{"formula": "Ca₆MoO₁₂W", "sg": "R-3, #148", "case": "uniaxial strain ε = +2% along [11-20]", "xc": "hybrid DFT (HSE06)", "computed minimum direct band gap [eV]": 4.142}